Computed values

α-cristobalite SiO<sub>2</sub>(101) with 4.9 Q³ silanols per nm², ordered monolayer of the aminosilane C6H17NSi (O-H* + R-SiMe2(NMe2) → O-SiMe2R* + HNMe2, R = ethyl), packing density 2.45 molecules/nm², 2 per supercell by r2SCAN+rVV10 on rev-vdW-DF2 geometries (remark: not checked against measurements) -> grafting energy per molecule from the vapour onto the ungrafted surface (favourable when negative) -1.06 eV
clean copper (111) surface, ordered monolayer of the carboxylic acid C13H26O2 (R-COOH → RCOO* + ½ H2, R = dodecyl), packing density 3.64 molecules/nm², 1 per supercell by r2SCAN+rVV10 on rev-vdW-DF2 geometries (remark: not checked against measurements) -> grafting energy per molecule from the vapour onto the ungrafted surface (favourable when negative) -1.74 eV, bare-surface work function Φ<sub>0</sub> 4.95 eV
pristine Cu<sub>2</sub>O(111), ordered monolayer of the thiol C6HF5S (R-SH → RS* + H*, R = pentafluorophenyl, H* on a surface anion), packing density 2.15 molecules/nm², 2 per supercell by r2SCAN+rVV10 on rev-vdW-DF2 geometries (remark: not checked against measurements; a non-stoichiometric surface may be more stable; includes a rearrangement of the surface) -> grafting energy per molecule from the vapour onto the ungrafted surface (favourable when negative) -2.57 eV
clean anatase TiO<sub>2</sub>(101) surface, ordered monolayer of the amine C10H6F17N (R-NH2 → RNH2*, R = 1H,1H,2H,2H-perfluorodecyl), packing density 3.45 molecules/nm², 2 per supercell by optB88-vdW on rev-vdW-DF2 geometries (remark: not checked against measurements) -> grafting energy per molecule from the vapour onto the ungrafted surface (favourable when negative) -2.42 eV
clean molybdenum (110) surface, ordered monolayer of the thiol C12H26S (R-SH → RS* + ½ H2, R = dodecyl), packing density 4.09 molecules/nm², 2 per supercell by optB88-vdW on rev-vdW-DF2 geometries (remark: not checked against measurements) -> grafting energy per molecule from the vapour onto the ungrafted surface (favourable when negative) -3.74 eV
clean monoclinic WO<sub>3</sub>(001), ordered monolayer of the sulfonic acid C8H18O3S (R-SO3H → RSO3* + H*, R = octyl, H* on a surface anion), packing density 3.69 molecules/nm², 2 per supercell by rev-vdW-DF2 (remark: not checked against measurements) -> grafting energy per molecule from the vapour onto the ungrafted surface (favourable when negative) -1.85 eV, grafting energy per unit area from the vapour onto the ungrafted surface (negative = favourable) -6.8 eV/nm²
clean monoclinic ZrO<sub>2</sub>(-111), ordered monolayer of the carboxylic acid C5H10O2 (R-COOH → RCOO* + H*, R = butyl, H* on a surface anion), packing density 2.25 molecules/nm², 1 per supercell by BEEF-vdW on rev-vdW-DF2 geometries (remark: not checked against measurements) -> grafting energy per molecule from the vapour onto the ungrafted surface (favourable when negative) -2.23 eV
(111)-oriented silicon passivated with one hydrogen atom on each topmost atom, ordered monolayer of the alkene C12H7F17 (Si-H* + R-CH=CH2 → Si-CH2CH2R*, R = 1H,1H,2H,2H-perfluorodecyl), packing density 2.61 molecules/nm², 1 per supercell by BEEF-vdW on rev-vdW-DF2 geometries (remark: not checked against measurements) -> grafting energy per molecule from the vapour onto the ungrafted surface (favourable when negative) -2.03 eV
clean tungsten (110) surface, ordered monolayer of the thiol C11H24S (R-SH → RS* + ½ H2, R = undecyl), packing density 4.72 molecules/nm², 1 per supercell by optB88-vdW on rev-vdW-DF2 geometries (remark: not checked against measurements) -> grafting energy per molecule from the vapour onto the ungrafted surface (favourable when negative) -3.50 eV
pristine TiN(100), ordered monolayer of the phosphonic acid C10H6F17O3P (R-PO(OH)2 → RPO3* + H2, R = 1H,1H,2H,2H-perfluorodecyl), packing density 2.8 molecules/nm², 1 per supercell by optB88-vdW on rev-vdW-DF2 geometries (remark: not checked against measurements) -> grafting energy per molecule from the vapour onto the ungrafted surface (favourable when negative) -4.47 eV
OH/NH-terminated β-Si<sub>3</sub>N<sub>4</sub>(0001) (6.0 and 6.0 nm⁻², respectively), ordered monolayer of the aminosilane C8H21NSi (O-H* + R-SiMe2(NMe2) → O-SiMe2R* + HNMe2, R = butyl), packing density 2 molecules/nm², 1 per supercell by r2SCAN+rVV10 on rev-vdW-DF2 geometries (remark: not checked against measurements) -> grafting energy per molecule from the vapour onto the ungrafted surface (favourable when negative) -1.13 eV
bare Ir(111), ordered monolayer of the thiol C18H38S (R-SH → RS* + ½ H2, R = octadecyl), 4.49 molecules per nm², 2 per cell by BEEF-vdW on rev-vdW-DF2 geometries (remark: not checked against measurements; a thicker slab probably binds a little more strongly) -> grafting energy per molecule from the vapour onto the ungrafted surface (favourable when negative) -2.38 eV
clean gold (111) surface, ordered monolayer of the thiol C11H25NS (R-SH → RS* + ½ H2, R = 11-aminoundecyl), packing density 4.58 molecules/nm², 1 per supercell by BEEF-vdW on rev-vdW-DF2 geometries (remark: not checked against measurements; without the metal adatoms that real thiolates bind; without the herringbone reconstruction) -> grafting energy per molecule from the vapour onto the ungrafted surface (favourable when negative) -0.86 eV
clean monoclinic HfO<sub>2</sub>(-111), ordered monolayer of the thiol C4H10S (R-SH → RS* + H*, R = butyl, H* on a surface anion), packing density 4.58 molecules/nm², 2 per supercell by r2SCAN+rVV10 on rev-vdW-DF2 geometries (remark: not checked against measurements; protons moved, so the layer isn't quite the equation's product) -> grafting energy per molecule from the vapour onto the ungrafted surface (favourable when negative) -1.58 eV
α-Al<sub>2</sub>O<sub>3</sub>(0001) hydroxylated to 15.3 bridge-bonded OH per nm², ordered monolayer of the aminosilane C16H21NSi (O-H* + R-SiMe2(NMe2) → O-SiMe2R* + HNMe2, R = biphenyl-4-yl), packing density 2.56 molecules/nm², 2 per supercell by optB88-vdW on rev-vdW-DF2 geometries (remark: not checked against measurements) -> grafting energy per molecule from the vapour onto the ungrafted surface (favourable when negative) -1.04 eV
clean rhodium (111) surface, ordered monolayer of the thiol C12H26S (R-SH → RS* + ½ H2, R = dodecyl), packing density 4.02 molecules/nm², 1 per supercell by rev-vdW-DF2 (remark: not checked against measurements) -> grafting energy per molecule from the vapour onto the ungrafted surface (favourable when negative) -2.96 eV, grafting energy per unit area from the vapour onto the ungrafted surface (negative = favourable) -11.9 eV/nm², bare-surface work function Φ<sub>0</sub> 5.47 eV